Calculations on CaPd12 (space group P6/mmm, #191) with r²SCAN+SOC yield a density of states N(E) averaged over approximately EF ± 0.4 eV of 1.292 states/eV per atom.

Calculations on Pd substituting for Co (5-fold site) in YCo2Ge2 (space group Cmme) (1 in 12) with HSE06 yield a density of states N(E) averaged over approximately EF ± 0.4 eV of 0.434 states/eV per atom.

Calculations on a phosphorus atom occupying a selenium lattice site (site 1 of 2) in NbWS3Se (space group P3m1, #156) (12.5% P doping) with r2SCAN (remark: doubtful: the cells may differ in a second way, such as a distortion that only some of them made, so their differences needn't come from the stated change) yield a density of states N(E) averaged over approximately EF ± 0.4 eV of 0.433 states/eV per atom.

Calculations on Ba2InGa3Ge4 (space group P-4m2) with r2SCAN yield a density of states N(E) averaged over approximately EF ± 0.4 eV of 0.299 states/eV per atom.

Calculations on neutral interstitial aluminum in RhCo2Al4 (space group R-3m, #166) (28 atoms per supercell) with optB88-vdW yield a density of states N(E) averaged over approximately EF ± 0.4 eV of 0.399 states/eV per atom.

With r²SCAN+rVV10, we obtain for a gallium atom occupying a nickel lattice site in L12 Ni3Fe (space group Pm-3m, #221) (on 1 of 24 sublattice sites) a density of states N(E) averaged over approximately EF ± 0.4 eV of 0.641 states/eV per atom, a spin polarization around the Fermi energy of -56.07 %, a net μ_spin per cell of 40.8 μ_B and a largest on-site spin moment of 3.190 μ_B.

With r²SCAN+SOC, we obtain for a sulfur atom occupying a carbon lattice site in UB2C (space group R-3m, #166) (on 1 of 6 sublattice sites) a density of states N(E) averaged over approximately EF ± 0.4 eV of 0.632 states/eV per atom, a net μ_spin per cell of 10.1 μ_B, a largest on-site spin moment of 1.898 μ_B and a maximum absolute site-resolved orbital moment m_orb of 1.310 μ_B.

Calculations on L12 MnNi3 (space group Pm-3m) with GAM yield a density of states N(E) averaged over approximately EF ± 0.4 eV of 0.999 states/eV per atom, a spin polarization around the Fermi energy of -45.95 % and a largest on-site spin moment of 3.594 μ_B. In the lab, it shows an ordered moment of 3.2 μB (for Mn, ordered alloy).

Calculations on a neutral Cu-on-In antisite (site 1 of 3) in Pd6CuIn5 (space group C2/m) (24-atom cell) with PBEsol yield a density of states N(E) averaged over approximately EF ± 0.4 eV of 0.387 states/eV per atom.

With rVV10, we obtain for a chromium atom occupying a tin lattice site (site 1 of 2) in TiSn3S8 (space group C2/m, #12) (on 1 of 6 sublattice sites) (remark: doubtful: it relaxed to a cell whose proportions differ from the given one's by over 8%) a density of states N(E) averaged over approximately EF ± 0.4 eV of 0.304 states/eV per atom, a spin polarization around the Fermi energy of 33.02 %, a net μ_spin per cell of 2.429 μ_B and a largest on-site spin moment of 2.493 μ_B.

Calculations on ordered Hf0.75Ti0.25S0.25Se1.75 (space group P3m1, #156) with rVV10 (remark: doubtful: the average over energy may be far from the value at the Fermi level itself, and can even change the other way) yield a density of states N(E) averaged over approximately EF ± 0.4 eV of 0.199 states/eV per atom.

Calculations on HfNbN2 (space group Pbcm, #57) with r²SCAN+SOC yield a density of states N(E) averaged over approximately EF ± 0.4 eV of 0.297 states/eV per atom.

With rVV10, we obtain for an oxygen atom occupying a sulfur lattice site (next to 2 Mo and 1 W) in W2TiMoS8 (space group Pmm2, #25) (on 1 of 32 sublattice sites) a density of states N(E) averaged over approximately EF ± 0.4 eV of 0.298 states/eV per atom.

Calculations on WNi6Ga (space group P4/mmm, #123) with r²SCAN+SOC yield a density of states N(E) averaged over approximately EF ± 0.4 eV of 0.690 states/eV per atom.

With SG4, we obtain for Pd substituting for Ga in hexagonal GaTe (space group P63/mmc) (1 in 16) a density of states N(E) averaged over approximately EF ± 0.4 eV of 0.166 states/eV per atom.

With LAK, we obtain for a neutral vacant bismuth site in BaCuBi (space group P-6m2, #187) (24 atoms per supercell) a density of states N(E) averaged over approximately EF ± 0.4 eV of 0.430 states/eV per atom.

Calculations on a neutral vacant tungsten site (4-fold site) in W3B2 (space group P4/mbm, #127) (30 atoms per supercell) with r²SCAN+SOC yield a density of states N(E) averaged over approximately EF ± 0.4 eV of 0.388 states/eV per atom.

Calculations on Ti3Pd2PtIn3 (space group P-62m) with r²SCAN+SOC yield a density of states N(E) averaged over approximately EF ± 0.4 eV of 0.466 states/eV per atom, a largest on-site spin moment of 0.546 μ_B and a maximum absolute site-resolved orbital moment m_orb of 0.007 μ_B.

Calculations on Mo substituting for Ti (site 3 of 3) in Ti3W3Al2C4 (space group P3m1) (16.7% Mo) with MVS yield a density of states N(E) averaged over approximately EF ± 0.4 eV of 0.455 states/eV per atom.

Calculations on an iridium atom occupying a cobalt lattice site in Co2ZrSi2 (space group I4/mmm, #139) (25% Ir doping) with r²SCAN+rVV10 yield a density of states N(E) averaged over approximately EF ± 0.4 eV of 0.463 states/eV per atom.

Calculations on a silver atom occupying a zinc lattice site in BaYZn2Ge2 (space group P63/mmc, #194) (on 1 of 12 sublattice sites) with r2SCAN yield a density of states N(E) averaged over approximately EF ± 0.4 eV of 0.470 states/eV per atom.

With r²SCAN+SOC, we obtain for Au2Cu2Sn (space group I4mm, #107) a density of states N(E) averaged over approximately EF ± 0.4 eV of 0.287 states/eV per atom.

Calculations on V3Se4 (space group C2/m, #12) with r2SCAN (remark: doubtful) yield a density of states N(E) averaged over approximately EF ± 0.4 eV of 0.442 states/eV per atom and a spin polarization around the Fermi energy of 38.65 %.

With HSE06, we obtain for an aluminum atom occupying a silicon lattice site in CeMo2CSi2 (space group P4/mmm, #123) (on 1 of 8 sublattice sites) a density of states N(E) averaged over approximately EF ± 0.4 eV of 0.529 states/eV per atom.

Calculations on a copper atom occupying a palladium lattice site in orthorhombic PdSi (on 1 of 16 sublattice sites) with SOGGA yield a density of states N(E) averaged over approximately EF ± 0.4 eV of 0.293 states/eV per atom.

Calculations on Cr substituting for Au in L12 AuCu3 (space group Pm-3m) (1 in 8) with HSE06 yield a density of states N(E) averaged over approximately EF ± 0.4 eV of 0.222 states/eV per atom, a spin polarization around the Fermi energy of -1.59 % and a largest on-site spin moment of 3.927 μ_B.

Calculations on a germanium atom occupying a carbon lattice site (site 6 of 7) in V2Nb3Ta2C7 (space group R3m, #160) (4.76% Ge doping) with HSE06 yield a density of states N(E) averaged over approximately EF ± 0.4 eV of 0.336 states/eV per atom.

With vdW-DF-cx, we obtain for a lutetium atom occupying a ruthenium lattice site in RuO2 (space group Pa-3, #205) (on 1 of 8 sublattice sites) a density of states N(E) averaged over approximately EF ± 0.4 eV of 0.602 states/eV per atom.

Calculations on Zr4TaS10 (space group C2/m, #12) with LDA yield a density of states N(E) averaged over approximately EF ± 0.4 eV of 0.287 states/eV per atom.

With vdW-DF2, we obtain for a titanium atom occupying a zirconium lattice site in CaY2ZrP4 (space group P2/m, #10) (on 1 of 4 sublattice sites) a density of states N(E) averaged over approximately EF ± 0.4 eV of 0.178 states/eV per atom.

With r2SCAN, we obtain for a carbon atom occupying a nitrogen lattice site (next to 3 Hf, 2 N and 3 Ti) in HfZrTiN3 (space group P-6m2, #187) (on 1 of 24 sublattice sites) a density of states N(E) averaged over approximately EF ± 0.4 eV of 0.272 states/eV per atom.

With HSE06, we obtain for Au5SiSb (space group P4/mmm) (remark: doubtful) a density of states N(E) averaged over approximately EF ± 0.4 eV of 0.233 states/eV per atom.